A pair made of an interstitial hydrogen atom and an interstitial oxygen atom (H$_{\mathrm{i}}$–O$_{\mathrm{i}}$) in beta-Si$_{3}$N$_{4}$ (charge 0, spin 1/2, about C1 symmetry, nucleus: Si with 4 N at 1.72 to 1.76 Å, 2.82 Å from the atom with the most spin) was studied in DD-PBE0 on HSE06 geometries (remark: this charge is never the stable one; the isotropic part lacks core polarization), where its A$_{iso}$(²⁹Si) equals 7.70 MHz and its axial component b of the ²⁹Si hyperfine tensor (A∥ = a + 2b) equals -0.85 MHz.
Within r2SCAN+rVV10, wurtzite AlN containing 33.3 at.% gadolinium relative to total cations (no applied stress, one SQS realization with cell contents Al$_{32}$Gd$_{16}$N$_{48}$) (remark: not checked against measurements) is found to have a unit-cell dimension a of 3.350 angstrom and a unit-cell edge c of 5.236 angstrom.
Within optB88-vdW//rev-vdW-DF2, N$_{2}$H$_{4}$* → 2 NH$_{2}$* on NH-precovered Ir(111) (7.8 NH/nm²) (surface cell area 1.03 nm²) (remark: the same calculation in rev-vdW-DF2 missed its lab check on clean surfaces' barriers; the barrier may be too high, as the path starts above the reactants' lowest state; the layer rearranges into a higher form than its reference, and a lower one may exist; any barrier to entering the layer is left out) is found to have an apparent activation energy relative to the gas-phase reactant of -0.17 eV.
Within r2SCAN+rVV10, the etch step (*Si)SiI3 → *SiI + SiI2(g) (SiI2 leaving) on (111) surface of silicon with every outermost atom terminated by a single hydrogen atom (1.15 nm² surface cell) (remark: its k-points omit Γ, so the gap may be too wide) is found to have a lowest unoccupied eigenvalue of the reacted slab, referenced to the vacuum level, with no gas-phase products present of -3.79 eV.
Within PBEsol, Ge (space group Fd$\bar{3}$m) (sheared along [11$\bar{2}$] on (111), cell otherwise free to relax) is found to have a true shear stress at a shear strain of 21% of 4.68 GPa, a true shear stress at a shear strain of 24.5% of 4.74 GPa, a true shear stress at a shear strain of 28% of 4.70 GPa and a true shear stress at a shear strain of 31.5% of 4.60 GPa.
Within transition-state theory on ωB97M-V//r2SCAN+rVV10, MoO2Br2 adsorbed on a full inhibitor layer of acetic acid (bound by AcOH + OH* → C2H3O2* + H2O; 3.4 per nm²) on amorphous SiO$_{2}$ surface bearing 4.1 OH groups per nm² (in-plane cell area 1.45 nm², pressure of the gas 10 Pa) (remark: not checked against measurements; one patch of a glass that a learned potential made; the slab has a lower form; with estimated vibrations) is found to have a log10 θ$_{eq}$ of the intact molecule at 400 °C, neglecting reactions of -6.8.
Within RPBE//rev-vdW-DF2, a layer of adsorbed CO on N-terminated ε-TaN(10$\bar{1}$1) (surface cell area 1.12 nm²) (remark: not checked against measurements) is found to have an adsorption energy per adsorbate averaged over the adlayer, 14.3 per square nanometre, negative if bound of -0.26 eV.
an isolated neutral La–Pt atom pair (lowest state found, impact parameter b = 0, vs. E$_{cm}$) was studied in scalar-relativistic PBE0 (remark: not checked against measurements; lacks spin-orbit coupling, which matters here), where its classical turning point at 1 eV equals 1.799 angstrom, its classical turning point at 3 eV equals 1.752 angstrom, its classical turning point at 10 eV equals 1.643 angstrom, its classical turning point at 30 eV equals 1.477 angstrom and its classical turning point at 100 eV equals 1.244 angstrom.
Within RPBE at r2SCAN's lattice, a pair made of carbon substituting for oxygen and yttrium substituting for hafnium (CO–YHf) in baddeleyite-type HfO$_{2}$ (defect charge +3, O site with CN = 3, C1 point symmetry) is found to have an interatomic distance d_C–O from the defect C, averaged over 2 adjacent O atoms of 1.300 angstrom.
An ordered monolayer of the thiol C10H5F17S (R-SH → RS* + ½ H2, R = 1H,1H,2H,2H-perfluorodecyl) on bare W(110) was studied in optB88-vdW on rev-vdW-DF2 geometries (remark: this kind of calculation missed its lab check), where its energetically most favorable coverage on a per-molecule basis (out of 2.36, 2.83 and 3.54) equals 2.36 molecules/nm².
Within r2SCAN+rVV10 with PBEsol's Born charges and ε∞, anatase TiO$_{2}$ co-doped with 2 Y on Ti and 2 F on O sites per 8 formula units (energetically most favorable arrangement found, stress-free cell (P$\bar{1}$), referred to ideal anatase axes with a ≤ b, mechanically clamped single-domain response at 0 K) (remark: this method missed its lab check; the anatase cell is partly reconstructed) is found to have a ⟨ε$_{s}$⟩ of 39.1, a total (electronic + ionic) dielectric constant along a of 35.8, a total (electronic + ionic) dielectric constant along b of 55.3 and a static permittivity parallel to the c axis of 26.2.
a slab model of the monoclinic ZrO$_{2}$ ($\bar{1}$01) surface (P21/c, free-standing, 8 cation layers) (F substituted for O at 2 F per O, 2 O replaced per 35 Å² on each face) was studied in one-shot HSE06 on r2SCAN+rVV10 orbitals and geometries (remark: this method missed its lab check; the k-mesh can miss a band edge), where its bulk-referenced ionization potential (average of the two surfaces) equals 9.29 eV.
Within transition-state theory on optB88-vdW//r2SCAN+rVV10, the reaction Ru(EtCp)2 → C14H17Ru* + H* (by C-H scission; Ru(EtCp)2 = bis(ethylcyclopentadienyl)ruthenium) at a full inhibitor layer of N,N-dimethylaniline (bound by PhNMe2 → C8H10N* + ½ H2; 1.9 per nm²), less one molecule per cell, on Ru (0001), bare (in-plane cell area 1.57 nm², pressure of the gas 10 Pa) (remark: not checked against measurements; from a constrained structure, not a true saddle; with estimated vibrations) is found to have a log10 of the rate constant of the reverse reaction in s⁻¹ at 250 °C of 7.2 and a log10 γ (γ = reaction probability per collision) at 250 °C of 0.0.
gaseous Hf(SH)2⁺ (doublet, cation of: bis(sulfanyl)hafnium) was studied in ωB97X-D3(BJ), where its center-to-ligand d$_{min}$(Hf–S) equals 2.313 angstrom, its longest Hf–S distance from the central atom to a ligand equals 2.329 angstrom and its θ(S–Hf–S) equals 103 deg.
the aqueous cleavage of the Si-Si bond of Si(OH)-Si at a corner of a ten-atom cage cut from silicon and capped with H, as on a (111) face (a cluster model of silicon) by HF (3 further explicit waters, etchant at 1 mol/L, associative path) was studied in LC-ωPBE-D3(BJ)/SMD//B3LYP-D4 (remark: this method missed its lab check), where its complexation free energy at 25 °C (reactant complex minus separated reactants) equals 18.1 kJ/mol, its free-energy difference at 25 °C (first intermediate, an adduct, minus separated reactants) equals 68.3 kJ/mol, its Gibbs free energy of the second intermediate (bond cleaved, new group on the central atom) relative to the separated reactants at 25 °C equals 104.7 kJ/mol, its ΔG‡ of TS3 (step with 2 H transfers) with respect to the separated reactants at 25 °C equals 101.2 kJ/mol and its G$_{rel}$ of the product complex (25 °C, reference: infinitely separated reactants) equals -53.2 kJ/mol.
the gas-phase reaction RhCp(C2Me2)(CO) → RhCp(C2Me2) + CO (C2Me2: 2-butyne) was studied in PBE0-D3(BJ), where its Rh-L bond length in the reactant (L = leaving ligand, bound through C) equals 1.816 angstrom, its total bond order to the leaving ligand (Wiberg-Mayer analysis) equals 1.13, its reciprocal of the compliance constant of the bond that breaks equals 351 N/m, its q$_{Bader}$(LG), reactant (LG = leaving group) equals -0.17 e and its vertical electronic dissociation energy (unrelaxed fragments) equals 256 kJ/mol.